First-principles data

According to DFT-r2SCAN, C in an interstitial position in monoclinic ZrO2 (in its lowest form at each charge) (remark: not checked against measurements) has a (+2/+4) transition level above the valence band of 1.60 eV, a pressure coefficient of the (+4/+2) transition level relative to the valence band maximum of -41 meV/GPa and a pressure coefficient of the (+4/+2) transition level relative to the conduction band, as depth below the CBM of 41 meV/GPa.